First-principles data

r²SCAN+rVV10 predicts that rhombohedral Li2Mg12ScAlO16 (10-17) (R-3m) (remark: may be polar) has a specific surface energy of 1.90 J m⁻².